Computed values

TaMo2Te6 (P-6m2) by hybrid DFT (HSE06) -> calculated band gap 0.00 eV
CrCu3 (Pm-3m, no. 221) by PBEsol+DMFT (remark: not the ground state) -> calculated band gap 0.00 eV
Na4In4As3P (P1, no. 1) by hybrid DFT (HSE06) -> calculated band gap 0.77 eV
Hg2Sn2AsSb3 (C2, no. 5) by DFT (r2SCAN) -> calculated band gap 0.00 eV
Ni2BrCl3 (P-1, no. 2), P-1-ordered, unlike-pair fraction 50% by rVV10 (remark: doubtful: it relaxed to a cell whose proportions differ from the given one's by over 8%) -> calculated band gap 0.00 eV
C16H28N2O2Zn (C2, no. 5) by RS-DDH (remark: doubtful: the k-mesh, or the interpolation on it, may be too coarse) -> calculated band gap 6.08 eV
Fe13CoIr2 (P4/mmm) by hybrid DFT (HSE06) -> calculated band gap 0.00 eV
TaReTe4 (Pmmn, no. 59) by DFT (LDA) -> calculated band gap 0.61 eV